First-principles data

We ran r2SCAN0+D4 on Si_{Mg}⁰ in akimotoite (magnesium metasilicate) (periodic cell with 40 atoms) (remark: doubtful) and found that its calculated widest DOS gap near the Fermi level E_F is 5.272 eV. Experiment gives undoped MgSiO3 (enstatite, Pbca) a band gap of 8.8 eV (300 K, normal-incidence specular reflectance). When HgMnO₃ (Pm3̄m, no. 221) is calculated with DFT (LDA) (remark: doubtful), the DOS near E_F (about ±0.4 eV) is 0.409 states/eV per atom and the degree of spin polarisation around E_F is 67.58 %. We ran PBEsol+D3 on an ultrathin sheet of Cu₃Bi₂ (P3̄m1, no. 164) (3-layer stack) and found that its E_vac − E_F is 4.23 eV. When a neutral Lu-on-Cu antisite (6-fold site) in LuCu5 (I-4m2) (under -2% of biaxial strain in the (001) plane, 24-atom cell) is calculated with DFT (PBEsol), the mean outward NN displacement Δr around the defect is 0.099 angstrom and the largest displacement of a host atom is 0.195 angstrom. When Mg₂Pd₃O₈ (P6₃mc, no. 186) is calculated with SCAN, the calculated widest DOS gap near the Fermi level E_F is 1.202 eV and the calculated electronic gap between occupied and empty levels is 1.202 eV. When NbWSe₃Te (P3m1, no. 156) is calculated with PBE+D3(BJ) (remark: doubtful), the DOS near E_F (about ±0.4 eV) is 0.481 states/eV per atom. When Ca2PbO4 (Pbam) is calculated with DFT (PBE), the calculated direct band gap is 1.679 eV. We ran DFT (PBE) on ScIn₂Al₂GaN₆ (Cm, no. 8) and found that its m_h* (harmonic average over directions) is 0.905 m0, its Voigt–Reuss–Hill shear modulus is 68.29 GPa, its VRH-averaged elastic modulus E is 178.2 GPa, its Γ-point frequency of the computational cell's topmost phonon branch is 705.2 cm^-1, its enthalpy of mixing ΔH_mix from the Cm end members ScIn₂Ga₃N₆ and ScIn₂Al₃N₆ is -4.921 meV atom⁻¹ and its Poisson's ratio (Voigt–Reuss–Hill average) is 0.305. When Se substituting for S (next to 2 Hf and 2 Te) in a sheet of Hf2Te3S3 (16.7% Se) is calculated with DFT (PBE) (remark: doubtful), the E_vac − E_F is 4.76 eV. When Nb₄Co₄SnPb₃ (P4̄3m, no. 215) is calculated with DFT (PBEsol), the formation energy per atom is -0.10 eV/atom. We ran DFT (PBE) on Al₄C₂Si (112̄0) (R3̄m, no. 166) (slab thickness = 3.6 Å) and found that its conduction band minimum below the vacuum level is 3.73 eV. We ran Stillinger-Weber (force field) on CdHgZnTe₃ (P3m1, no. 156) (remark: without LO-TO splitting) and found that its highest optical phonon frequency at Γ is 263 cm^-1. When v_{C}⁰ (site 2 of 4) in Al₃V₃C₄O₄ (Pm, no. 6) (28-atom simulation cell, with respect to the elemental phases) is calculated with DFT (PBE), the formation energy E_f is 1.04 eV. We ran HSE06@PBE on CaZnO2 (P3m1) and found that its calculated widest DOS gap near the Fermi level E_F is 4.043 eV and its calculated electronic gap between occupied and empty levels is 4.043 eV. When the (11-20) surface of wurtzite InN (P63mc) (5.4 Å film) is calculated with DFT (PBE), the avg. NN distance r_NN is 2.115 angstrom, the geometric slab thickness excluding atomic radii is 3.681 angstrom and the separation of the closest pair of atoms is 2.087 angstrom. We ran DFT (PBEsol) on Ag₃Zn (111) (Pm3̄m, no. 221) (slab thickness = 9.2 Å) and found that its E_vac − E_F is 4.71 eV.